clean Ru(0001), surface Ru atom (bonded to 9 Ru, and to Cl of the adsorbate; level with the adsorbate-free surface's top heavy atom; one of 3 alike) beside reacted AlMe2Cl (split into CH3Al (on Ru), CH3 (on Ru) and Cl (on Ru)), coverage 0.99 per nm² / RPBE ΔSCF on r²SCAN+rVV10 geometries (remark: its lab check passed, but had no case like this; other products may be lower) / Ru 3d5/2 core-electron binding energy (CEBE) from EF on a scale anchored to one measured line 279.76 eV / Ru 3d5/2 chemical shift referenced to the substrate's own Ru 3d5/2 line -0.23 eV